Simulation summary

SrSeO4 (space group I41/a), -2.25% biaxial strain in the (001) plane; GGA-PBEsol; static permittivity: 10.1
Nb3 O10 V1 (space group P1, no. 1); GGA-PBEsol; volume: 21.5 Å³ per atom
Cu1 Ta3 (space group Pm3̄n, no. 223); GGA-PBEsol (remark: without LO-TO splitting); top optical phonon: 251 cm⁻¹
Ba2 P1 (space group Pnnm, no. 58); r²SCAN; bulk modulus: 24 GPa
Ba4MgTe5 (space group I4/mmm); PET-OMat-S (machine-learned potential); lowest optical phonon at the zone centre (negative if imaginary): -129.9 cm⁻¹
Pb2 S3 Se3 Ti1 (space group P3m1, no. 156); vdW-DF3-opt1; density of states within about 0.2 eV of the Fermi level: 0.452 states/eV per atom
In2 Na4 P1 Sb1 (space group Amm2, no. 38), on the lattice of Na4Ag2PSb; HSE12s; density of states within about 0.2 eV of the Fermi level: 0.458 states/eV per atom
Ag3 Ca1 Ga2 (space group Cmmm, no. 65); optB88-vdW; energy of formation: -0.25 eV per atom
As2 Cs1 Mg4 P1 (space group P4/mmm, no. 123); GGA-PBEsol (remark: doubtful); mean electronic relative permittivity: 7.439; long-wavelength refractive index (mean over directions): 2.728
Cs2 F5 Mo1 O1 (space group I4mm, no. 107); HSE06; lowest optical phonon at the zone centre (negative if imaginary): 23.54 cm⁻¹
K2 Li2 Sn1 Te4 (space group Fmm2, no. 42); GGA-PBEsol; mean electron mass: 0.41 electron masses
Al1 As1 In3 N3 (space group Pmm2, no. 25); r²SCAN; density of states within about 0.2 eV of the Fermi level: 0.109 states/eV per atom